1. Ta3Sn in Pm-3n, (110) surface: DFT-r2SCAN γ_surf 2.22 J m⁻²
2. tetragonal lithium metaborate: rev-vdW-DF2 ρ 2.86 g/cm3, energy relative to the most stable decomposition products -31 meV per atom; vs experiment: LiBO2 (phase not stated): density = 2.18 g/cm³ (298 K, monoclinic)
3. copper iron oxide (CuFeO3) in R-3, rhombohedral, (01-15)-oriented surface: r2SCAN+U γ_surf 1.36 J m⁻²
4. AlGeTe3 in P-31m: r2SCAN+rVV10 lattice thermal conductivity κa at 300 K from r2SCAN BTE calculations 5.03 W m-1 K-1, κ_lat,b (300 K, BTE, r2SCAN) 5.03 W m-1 K-1, r2SCAN BTE lattice thermal conductivity along c at 300 K 1.05 W m-1 K-1, phonon mean free path at 50% cumulative lattice thermal conductivity at 300 K (BTE, r2SCAN) 43.7 nm, average LTC at 300 K excluding isotope scattering, from r2SCAN Boltzmann transport calculations 3.77 W m-1 K-1, Γ_4ph/Γ_total of heat-carrying phonons at 300 K (r2SCAN, BTE) 5.5 %
5. lanthanum copper antimonide (LaCu2Sb2) in Cmcm, orthorhombic, (150)-oriented surface: r2SCAN+rVV10 γ_surf 0.98 J m⁻²
6. Cu2SiTe3 in Cc, monoclinic: DFT-r2SCAN lattice thermal conductivity along the most conductive direction at 300 K (BTE, r2SCAN) 6.52 W m-1 K-1
7. FeSbSe in P21/c, monoclinic: phonons at Γ and the response to a field (r2SCAN+rVV10) static dielectric constant used in AMSET 34.6, effective polar-mode energy Epo 37 meV
8. nickel sulfate (NiSO4) in Cmcm, orthorhombic, temperature: 300: DFT-HSE06 four-phonon scattering fraction for heat-carrying phonons at 300 K (BTE, HSE06) 8.9 %, MFP below which phonons contribute 50% of κ_lat at 300 K (HSE06, BTE) 20.2 nm
9. V3MoO6 in R3: r2SCANh E_form -2.57 eV atom⁻¹
10. zinc manganese chloride (ZnMnCl4) in P21/c, monoclinic: r2SCAN+U+rVV10 bulk elastic modulus 22 GPa
11. Ag2HgSnTeSe3 in P1, triclinic: DFT-HSE06 calculated direct band gap 0.52 eV
12. Sb2TeS2 in R-3m, rhombohedral: r2SCAN+rVV10 E_form -0.15 eV atom⁻¹
13. CuZn2AlTe4 in I-42m: DFT-r2SCAN (remark: without LO-TO splitting) maximum zone-center phonon frequency (no LO-TO splitting) 304 cm-1
14. ordered CdSe0.2S0.8 in P63mc, hexagonal, spin polarisation off: r2SCAN+rVV10 average volume per atom 25.7 A^3/atom
15. CuZn2InSe4 in I-42m: r2SCAN+rVV10 calculated direct band gap 0.72 eV
16. Be2Ge2As3P in C2, monoclinic: Boltzmann equation in r2SCAN off-diagonal share of the lattice thermal conductivity at 300 K from r2SCAN Boltzmann transport 0.09 %, anisotropy factor κ_lat(max)/κ_lat(min) at T = 300 K from the BTE with the r2SCAN meta-GGA 1.03, smallest principal value of the lattice thermal conductivity tensor at 300 K from the Boltzmann transport equation with r²SCAN 40.43 W m-1 K-1, mean relative phonon linewidth at 300 K (r2SCAN) 0.3 %, average lattice thermal conductivity at 300 K from the Boltzmann transport equation with r2SCAN 41.28 W m-1 K-1